otherwise hydrogen-saturated 2×1 silicon (001) surface, band of the antisymmetric Si-Cl stretch of Cl bonded to Si (one mode per cell) at the reacting site after the step SiCl2(g) → SiCl2* (at the two atoms of one dimer (bare Ge and bare Ge)), 2.4 nm² supercell | r2SCAN+rVV10 (remark: not checked against measurements; this method's intensities are noisy on Si and Ge, and weak ones by twofold or more; the product may have lower forms) | IR intensity per cell with the field normal to the surface 0.0 km/mol
α-cristobalite SiO2(101) with 4.9 single silanols per nm², band of the antisymmetric Mo-Cl stretch of Cl bonded to Mo (the higher in wavenumber of 2 such; one mode per cell) at the reacting site before the step O-MoCl4* + H2O + H2O → O-MoCl3(OH)* + HCl + H2O (earlier: MoCl5 binds at O-H and loses Cl as HCl), 1.6 nm² cell | r2SCAN+rVV10 (remark: not checked against measurements) | IR intensity per cell with the field normal to the surface 0.3 km/mol